Calculated properties

atomic Cu adsorbed on Al-terminated θ-CuAl2(001) precovered with 2.7 Al per nm², simulation cell of 1.46 nm² in the surface plane by rev-vdW-DF2 => shortest bond from adsorbate Cu to surface Al 2.44 Å